First-principles data

MnFe2Pt2Pd5 in P4mm (-0.8% biaxial strain in the (001) plane) was studied in SevenNet-0 (machine-learned potential), where its volume equals 14 Å³ per atom.